Simulation summary

compound & space group & case & method & remark & result & measured \\
\hline
Ga3P2As & P3m1 & at 8 GPa & PBEsol & - & static dielectric constant 12.4 & - \\
GeS & #225 & - & MACE-MPA-0 (machine-learned potential) & doubtful: it includes the strain energy of another functional's geometry & formation energy from the elements -0.20 eV/atom & GeS (Pnma): formation enthalpy -69 kJ/mol (298 K) \\
ScBiAl2O6 & #164 & - & PBEsol & - & cell volume per atom 11.5 Å^3/atom & - \\
LuAu3Al7 & #167 & -1% strain applied along the [11-20] axis & r²SCAN & - & DOS within ~0.4 eV of E_F 0.176 states/eV per atom; strain energy 0.761 meV atom⁻¹; σ_uniaxial (tensile > 0) -1.450 GPa & - \\